First-principles data

Within optB88-vdW//rev-vdW-DF2, the dissociation of adsorbed SiH₂I₂ into adsorbed SiHI₂ and H on Co/Si-terminated CoSi(100) with 8.5 preadsorbed Cl atoms per nm² (1.17 nm² surface supercell) (remark: the same calculation in rev-vdW-DF2 missed its lab check on clean surfaces' barriers; the surface itself rearranges; it may split as it lands; the layer rearranges into a higher form than its reference, and a lower one may exist) is found to have an activation energy (Ea) relative to the adsorbed reactant state of 2.20 eV.
Within optB88-vdW//rev-vdW-DF2, the reaction Si3H8* → SiH3SiH2* + SiH3* on Ni-terminated δ-Ni2Si(100) (axes b < a < c) precovered with 5.7 CO per nm² (1.05 nm² surface supercell) (remark: the same calculation in rev-vdW-DF2 missed its lab check on clean surfaces' barriers; the layer rearranges into a higher form than its reference, and a lower one may exist; it may split as it lands; the barrier may be too high, as the path starts above the reactants' lowest state) is found to have an activation energy (Ea) relative to the adsorbed reactant state of 1.00 eV.
Within r2SCAN+rVV10//rev-vdW-DF2, CoSi₂(110), Co/Si-terminated: CN* → C* + N* (remark: the same calculation in rev-vdW-DF2 missed its lab check) is found to have an activation energy (Ea) relative to the adsorbed reactant state of 1.57 eV.
the reaction Rh(EtCp)(CO)2* → Rh(CO)2* + (EtCp)* on Rh(111) precovered with 1.3 (EtCp) per nm² (1.57 nm² cell) was studied in optB88-vdW//rev-vdW-DF2 (remark: the same calculation in rev-vdW-DF2 missed its lab check on clean surfaces' barriers; only an estimate, as no saddle converged), where its activation energy (Ea) relative to the adsorbed reactant state equals 1.15 eV and its transition-state energy relative to the gas-phase reactant equals -2.42 eV.
Within r2SCAN+rVV10//rev-vdW-DF2, the reaction Ir(Me-amd)(CO)2* → Ir(CO)2* + Me-amd* on Ir(111) precovered with 7.4 O per nm² (1.61 nm² cell, Me-amd: N,N'-dimethylacetamidinate) (remark: the same calculation in rev-vdW-DF2 missed its lab check on clean surfaces' barriers; DFT didn't follow the whole path) is found to have an activation energy (Ea) relative to the adsorbed reactant state of 1.02 eV and a transition-state energy relative to the gas-phase reactant of -1.98 eV.
the elementary step (CH₃)₂NNH₂* → CH₃N(CH₂)NH₂* + H* on N(CH₃)₂-covered Mo(110) with 4.5 preadsorbed N(CH₃)₂ per nm² (1.12 nm² surface supercell) was studied in r2SCAN+rVV10//rev-vdW-DF2 (remark: the same calculation in rev-vdW-DF2 missed its lab check on clean surfaces' barriers; the layer rearranges into a higher form than its reference, and a lower one may exist; the barrier may be too high, as the path starts above the reactants' lowest state), where its activation energy (Ea) relative to the adsorbed reactant state equals 0.84 eV.
dissociation of adsorbed Si₂Cl₆ into 2 SiCl₃* on Si-terminated tetragonal MoSi₂(112) precovered with 4.8 Br atoms nm⁻² (1.24 nm² surface supercell) was studied in RPBE//rev-vdW-DF2 (remark: the surface itself rearranges; the layer rearranges into a higher form than its reference, and a lower one may exist; the barrier may be too low, as DFT didn't follow the whole path; DFT didn't follow the whole path; the reactant is unbound in this method, so this means little), where its activation energy (Ea) relative to the adsorbed reactant state equals 4.75 eV.
Within r2SCAN+rVV10//rev-vdW-DF2, C₂H₅* → CH₃* + CH₂* on the Si/Ti-terminated C54-TiSi₂(131) surface, indexed with a < b < c (remark: the same calculation in rev-vdW-DF2 missed its lab check) is found to have an activation energy (Ea) relative to the adsorbed reactant state of 1.14 eV.
the surface step Ir(CO)* → Ir* + CO* on the Si-terminated (011) facet of IrSi (axis convention b < a < c) at 15.3 Si/nm² precoverage (1.57 nm² surface supercell) was studied in optB88-vdW//rev-vdW-DF2 (remark: the same calculation in rev-vdW-DF2 missed its lab check on clean surfaces' barriers; the surface itself rearranges; the layer rearranges into a lower form than its reference; an adsorbed state may be short-lived; the barrier may be far too high, as the path may not begin at the reactant's lowest pose; the layer is metastable; only an estimate, as no saddle converged), where its activation energy (Ea) relative to the adsorbed reactant state equals 0.63 eV.
Within rev-vdW-DF2, the reaction AlH2(MeCp)* → AlH(MeCp)* + H* on Al-terminated D023-ZrAl3(110) (remark: this method missed its lab check) is found to have an activation energy (Ea) relative to the adsorbed reactant state of 0.41 eV and a transition-state energy relative to the gas-phase reactant of -2.19 eV.
the reaction AlI* → Al* + I* on Al/Cu-terminated η2-CuAl(001) (axes b < c < a) was studied in optB88-vdW//rev-vdW-DF2 (remark: the same calculation in rev-vdW-DF2 missed its lab check), where its activation energy (Ea) relative to the adsorbed reactant state equals 0.15 eV and its transition-state energy relative to the gas-phase reactant equals -1.97 eV.
the H-transfer step from adsorbed CHCHCHCHCHC to the Pt(111) surface, CHCHCHCHCHC* → CHCCHCHCHC* + H* was studied in optB88-vdW//rev-vdW-DF2 (remark: the same calculation in rev-vdW-DF2 missed its lab check), where its activation energy (Ea) relative to the adsorbed reactant state equals 0.81 eV.
the reaction AlH3(N(CH3)3)* → AlH2(N(CH3)3)* + H* on Al/Rh-terminated RhAl(110) precovered with 15.8 Rh per nm² (1.01 nm² surface supercell) was studied in r2SCAN+rVV10//rev-vdW-DF2 (remark: the same calculation in rev-vdW-DF2 missed its lab check on clean surfaces' barriers; an adsorbed state may be short-lived; it may split as it lands), where its activation energy (Ea) relative to the adsorbed reactant state equals 0.04 eV.
Within RPBE//rev-vdW-DF2, the reaction N(CH3)2* → CH3NCH2* + H* on Ni/Si-terminated NiSi(010) (axes b < a < c) (remark: the barrier may be too low, as DFT didn't follow the whole path) is found to have an activation energy (Ea) relative to the adsorbed reactant state of 0.66 eV.
Within rev-vdW-DF2, the reaction AlH2(CH3)* → AlH2* + CH3* on Al-terminated Ni2Al3(10-11) (remark: this method missed its lab check) is found to have an activation energy (Ea) relative to the adsorbed reactant state of 0.67 eV and a transition-state energy relative to the gas-phase reactant of -1.63 eV.
the ligand dissociation step Al(CH₃CH(CH₂)CH₃)F₂_ads → AlF₂_ads + CH₃CH(CH₂)CH₃_ads on the Al-terminated NiAl(100) slab was studied in optB88-vdW//rev-vdW-DF2 (remark: the same calculation in rev-vdW-DF2 missed its lab check), where its activation energy (Ea) relative to the adsorbed reactant state equals 0.77 eV and its transition-state energy relative to the gas-phase reactant equals -1.98 eV.